Computed values

Calculations on cubic Ni$_4$PdW (space group No. 216) with r2SCAN meta-GGA yield a mean atomic volume of 11.8 A^3/atom.

With PET-OMat-S (machine-learned potential), we obtain for cubic WVTi$_2$ (space group No. 225) a mean atomic volume of 15.8 A^3/atom.